First-principles data

DFT (r2SCAN) predicts that Zn<sub>3</sub>Pb<sub>8</sub>F<sub>22</sub> (space group Pc) has a volume of 15 Å³ per atom.